Simulation summary

At the rev-vdW-DF2//r2SCAN+rVV10 level, the reaction Hf(NMe2)4 → HfC8H24N4(H)* (in which the surface's O-H bond parts, with what it took from the surface in brackets; Hf(NMe2)4 = tetrakis(dimethylamido)hafnium) at a full inhibitor layer of isopropanol (bound by iPrOH + OH* → C3H7O* + H2O; 5.0 per nm²) on a-HfO₂ (6.7 OH/nm²) (1.19 nm² periodic slab model) (remark: not checked against measurements; a product has no bond to the surface, and might desorb; one patch of a glass that a learned potential made) shows a reaction energy from the separated reactants to the adsorbed products of 0.62 eV.